Calculated properties

[HSE06 on r2SCAN+rVV10 geometries] (010) 180° domain wall in orthorhombic Pca21 HfO2, tetragonal motif preserved, 0.5 u.c. polar-layer shift, strains ε_aa = +1.5% and ε_bb = 0% transverse to the polarization (remark: not checked against measurements; no true barrier, as the top lies below an end in this method): domain-wall migration barrier for a one-step shift of the whole wall, with O staying in its cation tetrahedron = -7.6 mJ/m²